DFT results

HSE gives the (11-20) surface of Ge5Si (space group P3m1) (8.1 Å film, hydrogen-capped) a computed VBM–CBM gap of 1.70 eV.
GGA-PBEsol predicts that the (001) surface of ZrVP (space group Pnma) (7.8 Å thin film) has a density of states within about 0.2 eV of the Fermi energy of 0.833 states/eV per atom.
rev-vdW-DF2 gives a neutral W vacancy in NbWS₃Te (space group P3m1) (calculated in a cell of 24 atoms) a density of states within about 0.4 eV of the Fermi energy of 0.805 states/eV per atom.
GGA-PBEsol gives a neutral Ni antisite on the Fe site (site 1 of 2) in Fe₂PdNiSb₁₂ (space group P-1) (calculated in a cell of 32 atoms) a cell spin magnetic moment of 0.062 μ_B and a maximum local spin moment of 0.020 μ_B.
HSE predicts that GeSb2Se4 (space group R3m) (remark: doubtful: the step to a band edge, which was taken from another method's bands, may not hold here) has a computed VBM–CBM gap of 0.34 eV.
PET-OMat-S (machine-learned potential) gives Ta2Nb4CN2 (space group C2) a formation energy of -0.77 eV per atom.
PBE+D3(BJ) gives the (0001) surface of beta-Si₃N₄ (space group P6₃/m) (4.4 Å thin film) an EA of 4.61 eV. In experiments on Si3N4 (amorphous), the electron affinity is 2 eV.
GGA-PBEsol predicts that a neutral In vacancy (site 1 of 3) in ordered In₀.₇₅Ga₀.₂₅As₀.₅Sb₀.₅ (space group Pm) (calculated in a cell of 32 atoms) has an average displacement of first-nearest-neighbor atoms away from the defect site of -0.472 Å and a largest atomic shift in the host crystal of 0.809 Å.
GGA-PBEsol predicts that GaAl (space group Pm) (remark: doubtful) has a density of states within about 0.4 eV of the Fermi energy of 0.331 states/eV per atom.
WC gives the (11-20) surface of Cd₂AsCl (space group P3m1) (4.4 Å thin film) a VBM depth below vacuum of 5.58 eV.
BLYP gives Ru₂Al₃ (space group I4/mmm) a density of states within about 0.2 eV of the Fermi energy of 0.277 states/eV per atom.
GGA-PBEsol gives MnFeNi (space group P3m1) an elastic constant C13 of 129.2 GPa, an elastic constant C33 of 558.9 GPa, an elastic constant C44 of 118.7 GPa, a ν_VRH of 0.279, a polycrystalline longitudinal sound velocity of 7.194 km/s and a transverse acoustic velocity vT in polycrystalline form of 3.985 km/s.